Computed values

The La_Zr–Ti_Hf center in ordered Hf0.5Zr0.5O2 (space group Pc, monoclinic) (polar orthorhombic phase, Hf and Zr in alternate (001) planes, charge -2, spin 1/2, about C1 symmetry, nucleus: Hf with 7 O at 2.04 to 2.23 Å, 3.49 Å from the atom with the most spin) was studied in r2SCAN on HSE06 geometries (remark: hardly checked against measurements for such a metal; the isotropic part lacks core polarization), where its Hf-177 isotropic HFCC equals 5.62 MHz and its ¹⁷⁷Hf anisotropic hyperfine parameter b (A∥ = a + 2b) equals 0.16 MHz.